Formula, Symmetry, Functional, ⟨ħω_p⟩ [eV]
AuBe5-type Ni5Zr, -, "r2SCAN, from the Fermi surface", 2.67
Ga3Ni4Mn, No. 123, "r2SCAN, from the Fermi surface", 4.56
Ga2Co3Y, No. 191, "r2SCAN, from the Fermi surface", 1.78
Ir4Ni3Ta, No. 139, "r2SCAN, from the Fermi surface", 4.36
C15 Co2Zr, -, "r2SCAN, from the Fermi surface", 3.21
Hf2MoSi2, P4/mbm, "r2SCAN, from the Fermi surface", 2.48
cubic Laves phase Ir2Ca, -, "r2SCAN, from the Fermi surface", 3.76
Co2CeSi2, No. 139, "r2SCAN, from the Fermi surface", 3.41
Al4FeMn3, No. 123, "r2SCAN, from the Fermi surface", 3.66
AlNiCe, No. 189, "r2SCAN, from the Fermi surface", 1.96
GaNi5Fe2, No. 69, "r2SCAN, from the Fermi surface", 5.36
B2 CuSc, No. 221, "r2SCAN, from the Fermi surface", 5.60